Simulation summary

| crystal | space group | system | method | remark | result |
|---|---|---|---|---|---|
| Bi5Ir2O12 (10-1) | C2/m | terminated by 2 O over Bi | DFT (r2SCAN) | - | WF 4.23 eV |
| Na2PtSe2 | Cmc21 | (010) surface, ending in Se over Na, from the bulk band edges | DFT (r2SCAN) | - | electron affinity (EA) 3.18 eV |
| Sr2V0.75Ru0.25O4 | I4/mmm | random alloy | r2SCAN+U | One of its two starts of the spins gave no result, and may have been far lower, so its energies are only upper limits | E_form -2.87 eV/atom |
| tetragonal SiS2 (112) | - | terminated by half a layer of S over S and Si, from the bulk band edges | DFT (r2SCAN) | - | ionization potential (IP) 7.05 eV |
| KSnO(PO4) | Pna21 | Sb on Sn's site, site 4a at 0.25 0.75 0.8 | r2SCAN with HSE06 band edges | further charges may be stable | luminescence band width at 300 K for capture of a hole by the defect with charge -1 0.77 eV |
| LaAuIn (11-21) | P-62m | terminated by AuIn over La and, on the other side, terminated by 2 Au over 2 La | DFT (r2SCAN) | - | surface energy γ̄ (mean of top and bottom surfaces) 0.94 J/m²; half the trace of the mean surface stress tensor (tensile positive) 1.2 N/m |
| LaY3S6 | P21/m | neutral V_S defect, Wyckoff 2e, x = 0.8, y = 0.25, z = 0.25, sulfur-rich growth conditions | DFT (r2SCAN) | - | unrelaxed formation energy E_f 4.41 eV; total magnetic moment change ΔM 0.0 μ_B |
| tetragonal AgGaS2 | - | Ga_S defect | hybrid DFT (HSE06) | further charges may be stable | luminescence band width at 300 K for capture of a hole by the defect with charge 0 0.33 eV |
| BaPtZnSn2 | P4/nmm | neutral V_Zn defect, Zn-rich | DFT (r2SCAN) | - | unrelaxed formation energy E_f 0.74 eV; total magnetic moment change ΔM 0.0 μ_B |
| B19 TiPd (001) | - | terminated by Ti over Pd | DFT (r2SCAN) | - | E_surf 1.81 J/m² |
| Li3PrBi2 | P-3m1 | (10-10) surface, ending in Li (out of LiBi) over Bi (out of LiBi) and LiPr | DFT (r2SCAN) | - | E_surf 0.71 J/m² |
| Ag3NbS4 | P-43m | Ag_Nb defect, Δμ at the growth limit of lowest defect ΔH_f | r2SCAN+rVV10 with HSE06 band edges | further charges may be stable | formation energy at the VBM for charge state -4 11.24 eV |
| orthorhombic GdScO3 (100) | - | terminated by 2 O over GdO, from the bulk band edges | hybrid DFT (HSE06) | - | ionization potential (IP) 7.06 eV |
| AgZn2GaSe4 | I-42m | neutral V_Se defect, Se-rich | DFT (r2SCAN) | - | formation energy E_f 2.80 eV |
| CrRh2Te4 (100) | C2/m | terminated by half a layer of Cr over 2 Te | DFT (r2SCAN) | - | E_surf 0.50 J/m² |
| Ag2HgGeS4 | I-42m | (101) surface, ending in half a plane of Hg over S | DFT (r2SCAN) | - | calculated surface electronic gap 0.55 eV |
| Ta2MoO6 (310) | C2/m | terminated by O over O, TaO and Mo | DFT (r2SCAN) | - | E_surf 1.13 J/m² |
| CdIn2GeAs4 | I-42m | Al on Ge's site | hybrid DFT (HSE06) | - | (0/1-) CTL above the VBM 0.02 eV; (0/1-) CTL below the CBM 0.45 eV |
| La3VO5(OH)3 | P21/m | (001) surface, ending in 2 O over OH3 | r2SCAN+U | - | occupied surface-state energy relative to the VBM 0.13 eV; mean tensile surface stress (τ_11 + τ_22)/2 1.7 N/m |
| La6TeBr8 | R-3 | - | r2SCAN+rVV10 | - | single-layer strain on separation from the parent crystal -0.4 %; centre-to-centre layer separation in the crystal 10.06 Å; shortest interlayer contact 3.85 Å |
| SrPb3I8 | R-3m | - | r2SCAN+rVV10 | - | energy per unit area required to peel a layer from the bulk 10.6 meV/Å²; E_exf per atom 65 meV per atom; IE (monolayer) 6.72 eV |
| Mn5B6 | Cmmm | (001) surface, ending in Mn2B4 over Mn3B2 | DFT (r2SCAN) | - | WF 4.61 eV |
| Ca3AlP3 | Pnma | Ca_Al defect | hybrid DFT (HSE06) | further charges may be stable | (1+/0) CTL above the VBM 0.00 eV; (1+/0) CTL below the CBM 1.56 eV; (0/1-) CTL above the VBM 0.10 eV; (0/1-) CTL below the CBM 1.45 eV |
| Ti3TaS8 | R-3m | - | r2SCAN+rVV10 | - | Fermi-level DOS including spin-orbit effects 0.37 per eV per atom; cohesive energy with SOC 5.35 eV/atom |